First-principles data

r²SCAN+rVV10 run on WNi2 (Immm), neutral Ni vacancy, 27-atom cell finished: electronic DOS in a window of about ±0.4 eV centered on the Fermi energy = 0.597 states/eV per atom
r²SCAN0 run on Sr2ZnTe2F2 (P-4m2), Br substituting for F (site 2 of 2), 1 in 8 finished: computed largest Eg near the Fermi energy = 3.522 eV, computed ε(lowest unoccupied) − ε(highest occupied) = 3.522 eV